Simulation summary

1. Er3Ni2Al2Si2 (Amm2), wavelength: 633, thickness: 10: PBEsol, for the best-conducting or the mean polarisation (remark: above a zero of ε1 at 0.49 eV that is too damped to count) energy of the lowest plasmon for the best-conducting or the mean polarisation 15.50 eV
2. PmPd6Bi (Fm-3m), wavelength: 633, thickness: 10: PBEsol, for the best-conducting or the mean polarisation energy of the lowest plasmon for the best-conducting or the mean polarisation 9.37 eV